Crystal, System, Functional, Nb-O Wiberg bond order (bond to the leaving group), Nb-Cl Wiberg bond order (forming bond)
TS1 structure for attack of HCl on NbO(OH)2-ONbO(OH)2 (a molecular model of Nb2O5) leading to Nb–O cleavage in water, "3 further explicit waters, etchant at 1 mol/L, its parts already together, a path on which the metal first binds the new group; at this point: Nb-Cl forms", ωB97M-V/SMD//B3LYP-D4, 0.68, 0.08